We ran HISS on a CoPt₂Ni₃(010) slab [Cm, No. 8] (6.6 Å film) and found that its magnetization M is 1.0 Bohr magnetons per atom. We ran r²SCAN on a (100)-oriented film of Co₃PtNi₂ (about 11 Å thick (on the ordered crystal's own axes)) and found that its magnetization M is 1.2 Bohr magnetons per atom. We ran HSE on a (100)-oriented film of RhPt₂Zn (about 8 Å thick ({110} on the underlying tetragonal axes)) and found that its magnetization M is 0.2 Bohr magnetons per atom. When a FePd₂Cu(100) slab [I4/mmm, No. 139] (9.7 Å film) is calculated with LDA (VWN), the magnetization M is 1.0 Bohr magnetons per atom. When orthorhombic YFO is calculated with GGA-PBEsol, the magnetization M is 0.6 Bohr magnetons per atom. We ran r2SCAN+rVV10 on the (11-20) surface of BaFeTeO6 [P312] (10.2 Å film) and found that its magnetization M is 0.4 Bohr magnetons per atom. We ran DFT-LDA on a MnSnSb₂O₈(010) slab [Cmmm, No. 65] (3.4 Å film) (remark: not the ground state) and found that its magnetization M is 0.3 Bohr magnetons per atom. We ran GGA-PBEsol on a Pu₂Ni₂Sn(100) slab [P4/mbm, No. 127] (3.5 Å film) (remark: not the ground state) and found that its magnetization M is 2.2 Bohr magnetons per atom. When a (100)-oriented film of manganese aluminum (about 8 Å thick (on the ordered crystal's own axes), with Ga for the outermost Al) is calculated with MS-PBEl, the magnetization M is 1.4 Bohr magnetons per atom. We ran HSE on Fe₃N₂ [Pnma, No. 62] and found that its magnetization M is 2.0 Bohr magnetons per atom. We ran HSE03 on the (100) surface of MnZn2N3 [Cmc21] (4.7 Å film) (remark: not the ground state) and found that its magnetization M is 0.3 Bohr magnetons per atom. We ran r²SCAN on Nb₂Co₃Cu [Ama2, No. 40] and found that its magnetization M is 1.0 Bohr magnetons per atom.